GeTaO₄ [Pmmn]; r2SCAN meta-GGA; total magnetic moment per atom 0.00 μ_B/atom
LiAlSiSe4 [I-4]; HSEsol; total magnetic moment per atom 0.00 μ_B/atom
gold uranium telluride Au₂UTe₆ [C2/m]; r²SCAN+rVV10 (remark: the magnetic order is undecided); total magnetic moment per atom 0.27 μ_B/atom
chromium tantalum oxide CrTaO₄ [I4₁md]; r²SCAN+U; total magnetic moment per atom 0.00 μ_B/atom
MoPO₄·H₂O [C2/c]; r2SCAN meta-GGA; total magnetic moment per atom 0.00 μ_B/atom
AlMgPO [Imm2]; r²SCAN+rVV10; total magnetic moment per atom 0.00 μ_B/atom
intermetallic Tc₄Os₃Al [Pmma]; r2SCAN meta-GGA; total magnetic moment per atom 0.00 μ_B/atom
strontium lanthanum tungsten nitride Sr₃LaWN₅ [P2₁/m]; r2SCAN meta-GGA; total magnetic moment per atom 0.00 μ_B/atom
Cr2Ga2C [P63/mmc]; r2SCAN meta-GGA; total magnetic moment per atom 0.00 μ_B/atom
intermetallic Ni₆ZnSn [P-6m2]; r2SCAN meta-GGA (remark: the magnetic order is undecided); total magnetic moment per atom 0.00 μ_B/atom
intermetallic Ca₃Ag₄Au₃ [I4/mmm]; r2SCAN meta-GGA; total magnetic moment per atom 0.00 μ_B/atom
CaRu2O5 [C2/c]; r2SCAN meta-GGA; total magnetic moment per atom 0.00 μ_B/atom
Co₃Zr₃Ge₂As [P-62m]; r2SCAN meta-GGA; total magnetic moment per atom 0.00 μ_B/atom
cesium sulfide Cs₂S [Fm-3m]; r2SCAN meta-GGA; total magnetic moment per atom 0.00 μ_B/atom
PtY₂P₂S [Pm]; r²SCAN+rVV10; total magnetic moment per atom 0.00 μ_B/atom
PaNiAg4 [P4/nmm]; r2SCAN meta-GGA; total magnetic moment per atom 0.00 μ_B/atom